Q: What does r2SCAN+rVV10//rev-vdW-DF2 give for the reaction CH2CHCHCH2O* → CH2CHCHCH2* + O* on Ru(10-15) (remark: the same calculation in rev-vdW-DF2 missed its lab check)?
A: The activation barrier from the adsorbed reactant is 0.91 eV.

Q: What does rev-vdW-DF2 give for the decomposition of adsorbed MoOI<sub>3</sub> to adsorbed MoI<sub>3</sub> and adsorbed O on the silicon-terminated (10-11) face of hexagonal MoSi<sub>2</sub> (remark: this method missed its lab check; the surface itself rearranges; the saddle has no imaginary mode on a rigid slab)?
A: The activation barrier from the adsorbed reactant is 0.67 eV.

Q: What does optB88-vdW//rev-vdW-DF2 give for the reaction CH3CNHCH2* → CH3CNHCH* + H* on Rh(111) (remark: the same calculation in rev-vdW-DF2 missed its lab check)?
A: The activation barrier from the adsorbed reactant is 0.48 eV.

Task: estimate the RPBE//rev-vdW-DF2 result for the reaction CO2* → CO* + O* on Ir(111) precovered with 3.9 C per nm² (1.03 nm² cell) (remark: the search may have missed a lower arrangement of the layer; the reactant is unbound in this method, so this means little).
Answer: activation barrier from the adsorbed reactant 1.48 eV

Task: estimate the optB88-vdW//rev-vdW-DF2 result for the reaction Mo((CH3)3CN)2(N(CH3)2)2* → Mo((CH3)3CN)(N(CH3)2)2* + (CH3)3CN* on Mo(110) precovered with 9.1 H per nm² (1.75 nm² cell) (remark: the same calculation in rev-vdW-DF2 missed its lab check on clean surfaces' barriers).
Answer: activation barrier from the adsorbed reactant 0.58 eV, energy of the transition state relative to the gas-phase reactant -3.63 eV and energy of the transition state less that on the clean surface, both relative to the gas 0.61 eV

Q: What does RPBE//rev-vdW-DF2 give for CH<sub>3</sub>NH<sub>2</sub>(ads) → CH<sub>3</sub>(ads) + NH<sub>2</sub>(ads) on C49-TiSi<sub>2</sub>(021) (Si termination, a < c < b)?
A: The activation barrier from the adsorbed reactant is 1.55 eV and the energy of the transition state relative to the gas-phase reactant is 1.03 eV.

Q: What does rev-vdW-DF2 give for CH<sub>3</sub>NH(ads) → CH<sub>3</sub>(ads) + NH(ads) on ε-TaN(10-11) (N termination) (remark: this method missed its lab check)?
A: The activation barrier from the adsorbed reactant is 1.31 eV.

Task: estimate the RPBE//rev-vdW-DF2 result for removal of the (CH<sub>3</sub>)<sub>3</sub>CN ligand from adsorbed W((CH<sub>3</sub>)<sub>3</sub>CN) on W(110) to form W* + (CH<sub>3</sub>)<sub>3</sub>CN* (remark: a bond is so stretched that an adsorbate may be little more than its pieces; a ligand is bound by another atom than usual; the saddle has no imaginary mode on a rigid slab; the path may not begin at the reactant's pose).
Answer: activation barrier from the adsorbed reactant 0.81 eV

Q: What does rev-vdW-DF2 give for splitting of chemisorbed CHNH into adsorbed CNH and a hydrogen adatom on Al-terminated RuAl(100) (remark: this method missed its lab check)?
A: The activation barrier from the adsorbed reactant is 1.02 eV.

Task: estimate the RPBE//rev-vdW-DF2 result for the elementary step SiN* → N* + Si* on the Si-terminated Mo<sub>3</sub>Si(110) slab.
Answer: activation barrier from the adsorbed reactant 0.79 eV

Task: estimate the r2SCAN+rVV10//rev-vdW-DF2 result for the reaction SiHOC(CH3)(CHC(CH3)(O))* → SiOC(CH3)(CHC(CH3)(O))* + H* on Cu(111) (remark: the same calculation in rev-vdW-DF2 missed its lab check).
Answer: activation barrier from the adsorbed reactant 0.55 eV

Task: estimate the RPBE//rev-vdW-DF2 result for amidinate ligand loss from Al(N(CH<sub>3</sub>)<sub>2</sub>)(Me-amd)* to give Al(N(CH<sub>3</sub>)<sub>2</sub>)* and Me-amd* on Al/Sc-terminated Al<sub>3</sub>Sc(111) (Me-amd: N,N'-dimethylacetamidinate) (remark: DFT didn't follow the whole path).
Answer: activation barrier from the adsorbed reactant 1.31 eV

Q: What does RPBE//rev-vdW-DF2 give for CH<sub>2</sub>N_ad → CH<sub>2</sub>_ad + N_ad on RhSi(011) (MnP-type, Si-terminated, axes b < a < c)?
A: The activation barrier from the adsorbed reactant is 2.22 eV.

Task: estimate the rev-vdW-DF2 result for the bond-breaking step that turns adsorbed AlH<sub>2</sub>Cl into adsorbed AlHCl plus hydrogen adatom on Al/Ir-terminated IrAl(110) (remark: this method missed its lab check; a bond is so stretched that an adsorbate may be little more than its pieces).
Answer: activation barrier from the adsorbed reactant 0.11 eV

Task: estimate the rev-vdW-DF2 result for the reaction Ta(C2H4)F4* → TaF4* + C2H4* on Al-terminated Al3Ta(110) (remark: this method missed its lab check).
Answer: activation barrier from the adsorbed reactant 0.91 eV